aqueous SiF$_3$-OSi(OH)$_3$ + HF reaction (Si–O cleavage, SiO$_2$ cluster model), microsolvated by 6 extra waters, 1 mol/L etchant, associative route / ωB97M-V/SMD//B3LYP-D4 (remark: this method missed its lab check) / electronic energy ΔE of the prereaction complex referenced to the free reactants -62.8 kJ/mol / electronic energy change from the isolated reactants to the first TS (silicon–fluorine bond formation and hydrogen transfer) -57.2 kJ/mol / electronic energy of the first intermediate (adduct) relative to the separated reactants -105.2 kJ/mol / electronic energy of the second transition state (formation of the Si–O bond) with respect to the isolated reactants -85.7 kJ/mol / electronic energy ΔE of intermediate 2 (adduct) referenced to the free reactants -104.1 kJ/mol / third-step (H transfer) transition-state electronic energy relative to the reactants at infinite separation -90.7 kJ/mol
carbon-doped oxide (SiCOH) with one CH3 for every three Si (amorphous Si$_{30}$C$_{10}$O$_{55}$H$_{30}$ model), reaction Si-O + CH3OH → Si-OCH3 + H-O of one molecule with one Si-O bond, on average for 3 bonds taken as representative / r2SCAN+rVV10 (remark: barely checked against measurements; the glass is a bond-switching model; probably about 0.2 eV too low, to judge by coupled cluster on molecules) / ΔE‡ (relative to the separated gas molecule and glass) 1.44 eV / E$_a$ (from the molecule's lowest state next to the bond) 1.76 eV
reaction tmeda* → CH3N(CH3)CH2CHN(CH3)CH3* + H* on Al-terminated NiAl(100), tmeda: tetramethylethylenediamine / r2SCAN+rVV10//rev-vdW-DF2 (remark: not checked against measurements) / energy of reaction with all species adsorbed separately -0.77 eV
reaction WCl6(g) + (CH3)3CNH2(g) → W(s) + CH3CCH(g) + HCN(g) + 6 HCl(g) / ωB97M-V with measured sublimation enthalpies (remark: this method missed its lab check) / ΔH$_r$ at 298 K 4.30 eV
one additional H atom incorporated in an amorphous Ru$_{72}$B$_{28}$ matrix, mean of the values at each cell's most stable position / DFT (r2SCAN) (remark: a learned potential made the glass) / shortest H–host distance 1.83 angstrom / CN(H) 4.3
otherwise H-terminated 4H-SiC(0001) with bilayer steps, reaction SiH2Cl* + H* → SiH2* + HCl(g) (elimination from an adsorbed fragment; the group's Cl leaves with the other site's H, and its Si atom bonds to that site) at an atom of a step's edge and a top atom bonded to it (C-SiH2Cl and Si-H), surface supercell of 2.62 nm² / transition-state theory on RPBE//r2SCAN+rVV10 (remark: not checked against measurements; the reference surface relaxed to a lower form) / log₁₀ of the first-order rate constant for barrier crossing at 1100 °C, in s⁻¹ 5.4 / log₁₀ of the first-order rate constant for barrier crossing at 1350 °C, in s⁻¹ 6.8 / log₁₀ of the first-order rate constant for barrier crossing at 1600 °C, in s⁻¹ 7.8
zincite (ZnO), platinum interstitial migration, path: the lowest for long-range travel within one plane, charge +1 / DFT-PBEsol (remark: a rival form or path lies close; not checked against measurements) / pressure derivative of the migration barrier, dE_m/dP -0.6 Å³
outward diffusion of O at the Ni/Si-terminated NiSi(010) surface, axes b < a < c, 1.7 O atoms/nm², from its most stable site up to 2.15 Å deep to that on the surface / BEEF-vdW on rescaled rev-vdW-DF2 geometries (remark: not checked against measurements; a whole plane shifted sideways, so it may depend on the slab's size; a lower route may have been missed) / overall energy barrier without zero-point correction 0.62 eV
diamond (C), zinc substitutional, charge q = 0, 2S = 2 / hybrid DFT (HSE06) (remark: rough, as its spin state depends on the k-points) / on-site spring constant k$_{min}$ of zinc in the most compliant direction 23.4 eV/Å² / Zn self-force constant in the principal direction of intermediate stiffness 23.4 eV/Å² / Zn self-force constant along the stiffest principal axis 42.4 eV/Å²
alpha-quartz SiO2 [P3221], Sn on Si's site next to a vacancy of Si, net spin 1 μB at charge -1 and 0 μB at charge -2, in a metastable form at charge -2 / HISS (remark: the same atoms are lower as another defect; it has rearranged away from the named sites) / mass-weighted lattice relaxation ΔQ between the -1 and -2 charge states 9.66 amu^½ Å / peak atomic displacement for the -1/-2 charge-state pair 0.77 angstrom
OH-terminated bixbyite In$_2$O$_3$(111) with a bridging OH density of 3.4 nm⁻², surface O atom (bonded to 2 H and In; donating an H bond to O; 0.5 Å above the adsorbate-free surface's top heavy atom) beside reacted acetylacetone (enol) (split into C5H7O2 (on In) and H (on O)), surface coverage 0.56 nm⁻² / HSE06 ΔSCF on r2SCAN+rVV10 geometries (remark: other products may be lower) / O 1s core-level binding energy (CLBE, from the surface's pre-adsorption vacuum level, aligned to one measured peak) 537.77 eV / XPS chemical shift of O 1s from the substrate component 3.95 eV
thermal ALD of Ru on Ru(10-11) from Ru(cymene)(chd), then NH3, doses: 10 Pa for 2 s then 100 Pa for 10 s, with 5 s purges, chd: 1,3-cyclohexadiene, cymene: p-cymene / a mean-field microkinetic model on optB88-vdW//rev-vdW-DF2 (worse than guessing on published processes) (remark: this model missed its lab check; the model has no sink for the precursor's carbon, so any that stays limits growth; no sign that the precursor is stable) / maximum ALD window temperature in a 50–400 °C scan 400 °C
a-InGaZnO$_4$ cooled at a rate of 270 × 10¹² K/s, H atom (neighbours Zn at 1.66 Å (which has 3 O), Zn at 1.66 Å (3 O); nearest O at 2.66 and 2.76 Å) at an O vacancy with one H 3.5 Å away (charge -1; as H on metal; the missing O was bonded to 1 In and 3 Zn; the metals nearest to the vacant site are In at 1.6 Å, In at 1.8 Å, Zn at 2.0 Å, Zn at 3.6 Å and In at 3.9 Å) / HSE06 on r2SCAN geometries (remark: such values missed their lab check, which had only other elements; a learned potential made the glass; metals trap two of the electrons, and in HSE06 such forms are almost never as stable as charge +1; includes a lasting rearrangement of the glass) / C_Q(²H) 0.068 MHz / quadrupolar asymmetry parameter η$_Q$ 0.48
interstitial oxygen near the interface between amorphous HfO$_2$ and the underlying amorphous InGa$_3$Zn$_2$O$_8$, distance to interface 2 = 4.1 Å, in a-HfO$_2$, local coordination 2 Hf + 1 O at q = 0, 5 Hf at q = -2 / hybrid DFT (HSE06) (remark: one site in one model; not converged with the cell's size; its depth differs with its charge; this method missed its lab check) / U_eff (q = -1) -0.69 eV
Al$_7$BN$_8$ [Cm, no. 8], ruthenium at the aluminum position, ordered alloy, Wyckoff position 4b, coordinated by 4 N at an average distance of 1.90 Å / r2SCAN with HSE06 band edges (remark: less sure for a partly filled d or f shell; the host's gap may be too narrow) / transition level ε(+1/+2) measured from the VBM 1.54 eV / transition level ε(+1/+2) measured down from the CBM 3.54 eV / transition level ε(0/+1) measured from the VBM 2.51 eV / transition level ε(0/+1) measured down from the CBM 2.58 eV / transition level ε(-1/0) measured from the VBM 3.26 eV / transition level ε(-1/0) measured down from the CBM 1.82 eV
β-Si$_3$N$_4$, vanadium at the silicon position, charge 0, spin 1/2, about Cs symmetry, nucleus: Si with 4 N at 1.72 to 1.73 Å, 3.08 Å from the atom with the most spin / hybrid DFT (HSE06) (remark: the isotropic part lacks core polarization) / weakest principal silicon-29 hyperfine coupling -13.6 MHz / ²⁹Si A-tensor principal component of second-largest magnitude -13.8 MHz / ²⁹Si A-tensor eigenvalue of greatest magnitude -17.9 MHz
rhombohedral YOF [R$\bar{3}$m, no. 166], rhodium at the yttrium position / DFT (r2SCAN) / shortest Rh–O bond length, q = -1 1.97 angstrom / displacement of Rh from the lattice site in charge state -1 1.00 angstrom / shortest Rh–O bond length, q = -2 2.03 angstrom / displacement of Rh from the lattice site in charge state -2 1.19 angstrom / shortest Rh–O bond length, q = -3 2.09 angstrom / displacement of Rh from the lattice site in charge state -3 1.18 angstrom
HfO2 [Pca21], C on O's site, on the O site with 4 Hf neighbours at a mean 2.18 Å, net spin 1 μB at charge +3 and 0 μB at charge +2 / HISS (remark: it has rearranged away from the named sites; such barriers missed their lab check, and real ones can be far lower) / height of the crossing point above the initial-state minimum in the configuration coordinate diagram, electron capture at q = +3 1.15 eV / nonradiative electron capture barrier in the Marcus approximation, charge state +3 before capture 0.90 eV / classical barrier for hole capture at charge state +2 (configuration-coordinate diagram) 1.03 eV / activation barrier for capture of a hole at charge +2, Marcus model 1.02 eV
perovskite BaTiO3 with 1 Ca for Ba and 1 Zr for Ti in 8 formula units, one quasi-random cell, stress-free, space group R3m / DFT-PBEsol (remark: not checked against measurements) / lowest non-acoustic phonon frequency at the gamma point (40-atom cell, LO-TO splitting omitted) 59 cm-1 / highest Γ-point optical phonon frequency (40-atom cell, without LO-TO splitting) 798 cm-1
an extra Ga atom in amorphous TiSi, relaxed from the largest voids, mean over sites / PBEsol on r2SCAN geometries (remark: the same calculation in r2SCAN missed its lab check; a learned potential made the glass; single hops understate the barrier to diffusion) / minimum single-hop barrier 0.98 eV / solution energy at the easiest hop's saddle against bulk Ga 1.52 eV
polar orthorhombic Hf$_{0.25}$Zr$_{0.75}$O$_2$ (space group 29) with cation-site Ba at 3.12% and compensating O vacancies on 1.56% of the O sublattice, fully relaxed, single Zr$_{24}$Hf$_7$BaO$_{63}$ SQS / r2SCAN+rVV10 (remark: not checked against measurements) / B$_{VRH}$ 199 GPa / modulus of rigidity (Hill average) 104 GPa
rutile SnO2 [P42/mnm], Pt on Sn's site, net spin 1 μB at charge +1 and 0 μB at charge 0 / DFT (r2SCAN) / mass-weighted lattice relaxation ΔQ between the +1 and 0 charge states 1.12 amu^½ Å / peak atomic displacement for the +1/0 charge-state pair 0.06 angstrom
amorphous In-Ga-Zn oxide (In:Ga:Zn = 4:1:1), H atom (neighbours In at 2.07 Å (which has 5 O), In at 2.12 Å (4 O), In at 2.14 Å (4 O); nearest O at 2.73 and 2.73 Å) at an O vacancy holding two H (charge +2; as one H on metal and a hydroxyl; the missing O was bonded to 3 In; nearest metals In at 2.1 Å, In at 2.1 Å, In at 2.2 Å, In at 3.0 Å and In at 3.5 Å) / HSE06 on r2SCAN geometries (remark: such values missed their lab check, which had only other elements; a learned potential made the glass; the structure isn't a minimum in HSE06) / C_Q(²H) -0.029 MHz / quadrupolar asymmetry parameter η$_Q$ 0.65
C-type Y$_2$O$_3$, nitrogen-vacancy pair ($\mathrm{N_{O}}$–$\mathrm{V_{Y}}$), charge +4, C1 symmetry, local vibrational mode: the 2nd highest of 6 / PBEsol at r2SCAN's lattice (remark: its lab check passed, but had no case like this) / mode frequency (harmonic) 1339 cm-1
Al3Sc [Pm-3m], L12 structure, in biaxial tension in (100), equal strains in the plane, free along its normal / DFT (r2SCAN) (remark: past the first instability in r2SCAN) / length of the most stretched Al–Sc bond at 10% biaxial strain 3.176 angstrom / length of the most stretched Al–Sc bond at 10.5% biaxial strain 3.190 angstrom / length of the most stretched Al–Sc bond at 11% biaxial strain 3.205 angstrom / length of the most stretched Al–Sc bond at 12% biaxial strain 3.233 angstrom
amorphous Ga-Zn oxide (Ga:Zn = 1:1), metal with a share of the trapped electrons at interstitial H (charge -1; with two electrons trapped on metals) / r2SCAN ΔSCF (remark: not checked against measurements; a learned potential made the glass; some sites may ionize in a larger cell; most sites include a lasting rearrangement of the glass) / site-to-site variation (1σ) in the Ga 2p core-level shift across the 38 sites where the atom in question is Ga 0.26 eV / site-to-site variation (1σ) in the Zn 2p core-level shift across the 27 sites where the atom in question is Zn 0.37 eV
ordered Hf$_{0.5}$Zr$_{0.5}$O$_2$ [Pc, no. 7], gallium-yttrium pair ($\mathrm{Ga_{Hf}}$–$\mathrm{Y_{Zr}}$), polar orthorhombic phase, Hf and Zr in alternate (001) planes, charge -1, spin 1/2, about C1 symmetry, nucleus: Ga with 6 O at 1.98 to 2.06 Å, part of the defect, 2.0 Å from the atom with the most spin / hybrid DFT (HSE06) (remark: this charge is never the stable one; the isotropic part lacks core polarization) / isotropic hyperfine parameter a(⁶⁹Ga) -81.1 MHz / ⁶⁹Ga anisotropic hyperfine parameter b (A∥ = a + 2b) 0.84 MHz
amorphous 1:3:6 indium-gallium-zinc oxide, O atom (bonded to 1 Ga and 3 Zn; 3.06 Å from the defect) at interstitial H (charge -1; as a hydroxyl; nearest metals Zn at 2.3 Å, Zn at 2.3 Å, Zn at 2.6 Å, Zn at 2.7 Å and In at 2.8 Å) / LAK on r2SCAN geometries (remark: such values missed their lab check; a learned potential made the glass; metals trap two of the electrons, and in HSE06 such forms are almost never as stable as charge +1; the sign means little, as η is near 1) / C_Q (e²qQ/h) of ¹⁷O 2.88 MHz
gaseous Mo(allyl)(CO)2, name: (allyl)dicarbonylmolybdenum / CCSD(T)//ωB97X-D3(BJ) (remark: not checked against measurements; a ground state's spin is unsure) / IP_vert 7.33 eV / adiabatic ionization potential 6.68 eV / VEA 1.62 eV / adiabatic electron affinity (AEA) 1.96 eV
the aqueous conversion of [Hf(C6H4O2)2(OH)2]²⁻ (distorted octahedral, singlet, ligand bound by 4 phenolic O) to [Hf(C6H4O2)(C6H5O2)(OH)3]²⁻ (octahedral, singlet, ligand bound by 3 phenolic O, protonated at phenolic O), balanced by liquid water; ligand, in any protonation state: catecholate / PBE0-D3(BJ)/SMD//B3LYP-D4 with no outer waters (remark: not checked against measurements) / standard Gibbs energy change (ΔG°, 25 °C) 22.3 kJ/mol
Al(CH$_3$)$_3$ adsorbed on the Al-terminated Al$_3$Ta(110) surface precovered with 17.2 Al atoms/nm², A = 1.4 nm² / optB88-vdW//rev-vdW-DF2 (remark: the same calculation in rev-vdW-DF2 missed its lab check on clean surfaces; an adsorbed state may be short-lived; it binds differently on the clean surface) / change in E$_{ads}$ with respect to the pristine surface (positive = less strongly bound) 0.33 eV
zinc-blende CdTe, technetium at the cadmium position, spin-polarized, total moment 4 μB at charge state +1 and 5 μB at charge state 0 / DFT (r2SCAN) (remark: the spin is unsure) / mass-weighted lattice relaxation ΔQ between the +1 and 0 charge states 6.01 amu^½ Å / peak atomic displacement for the +1/0 charge-state pair 0.17 angstrom